Calculated properties

InGe2As in #31, (100) face by r2SCAN+rVV10 -> γ_surf 0.92 J/m^2
LiNa2Cl2 in #164, (0001) face by r2SCAN+rVV10 -> γ_surf 0.37 J/m^2
Y3CaO2N2 in #123, (001) face by r2SCAN -> γ_surf 1.06 J/m^2
Sr2LaO3 in Immm, (001) surface by r2SCAN -> γ_surf 0.53 J/m^2
TcZr8 in #148, (11-23) face by r2SCAN -> γ_surf 1.76 J/m^2
Sr2AlIrO6 in Fm-3m, (210) surface by r2SCAN -> γ_surf 1.51 J/m^2
AlLaSrO4 in #107, (100) face by r2SCAN -> γ_surf 1.39 J/m^2
Ni3Pa in #194, (10-10) face, no spin by r2SCAN -> γ_surf 1.74 J/m^2
MoW3S8 in #187, (0001) face by r2SCAN+rVV10 -> γ_surf 0.20 J/m^2
SnIn22ZnO32 in #160, (10-11) face by r2SCAN+rVV10 -> γ_surf 0.75 J/m^2
ScSbTe3 in #160, (01-18) face by r2SCAN+rVV10 -> γ_surf 0.46 J/m^2
SrSi4O9 in #188, (10-12) face by r2SCAN -> γ_surf 1.29 J/m^2
ScAgS2 in #62, (010) face by r2SCAN (remark: perhaps lowered by a distortion) -> γ_surf 0.57 J/m^2
Al2Nb2ZrHf3 in #6, (100) face by r2SCAN -> γ_surf 1.90 J/m^2
spinel LiTi2O4 in Fd-3m, (310) surface by r2SCAN -> γ_surf 1.31 J/m^2
AlSbB2O6 in #5, (111) face by r2SCAN+rVV10 -> γ_surf 1.05 J/m^2
HgK in #2, (10-1) face by r2SCAN -> γ_surf 0.23 J/m^2
W6BaBr3Cl11 in #1, (110) face by r2SCAN -> γ_surf 0.12 J/m^2
MoCaO4 in #141, (310) face by r2SCAN -> γ_surf 0.51 J/m^2
Y4C5 in #55, (110) face by r2SCAN -> γ_surf 1.15 J/m^2
SnGeO4 in #65, (100) face by r2SCAN -> γ_surf 1.32 J/m^2
AlGaOs in #151, (10-10) face by r2SCAN (remark: may be polar) -> γ_surf 2.19 J/m^2
B8 MgTe, (20-23) face by r2SCAN -> γ_surf 0.43 J/m^2
RuTeSe in #198, (201) face by r2SCAN+rVV10 -> γ_surf 1.49 J/m^2